First-principles data

Q: What does r²SCAN+rVV10 give for C₁₆H₂₀CoN₁₄ in P1̄, #2?
A: The effective DOS Nv (T = 300 K) is 9.6e+20 cm⁻³, the energy offset ΔE to the next same-spin valence band is 0.13 eV and the energy offset to the valence-band maximum of the other spin channel is 0.05 eV.

Task: estimate the r2SCAN result for lanthanum hafnium oxide (La₂Hf₂O₇) in Cmc2₁, #36.
Answer: electron effective mass 1.90 m0

Q: What does r2SCAN give for strontium gold gallium germanide (Sr₂AuGa₃Ge₄) in P4̄m2, #115?
A: The CIELAB lightness L* is 79, the a* is -1, the b* value is -1 and the CIE 1976 a,b chroma is 1.

Task: estimate the r2SCAN result for the La-Ni-Ga compound LaNiGa₂ in Cmmm, #65.
Answer: La 5d PDOS at EF (states/eV/La atom) 0.82, La 4f PDOS at EF (states/eV/La atom) 0.077, Ni 3d PDOS at EF (states/eV/Ni atom) 0.51, Ga 4s PDOS at EF (states/eV/Ga atom) 0.020 and Ga 4p PDOS at EF (states/eV/Ga atom) 0.50